| crystal | space group | method | density of states at the Fermi level [per eV per atom] |
|---|---|---|---|
| MgZn₂Ga₅ | Immm | r²SCAN | 0.29 |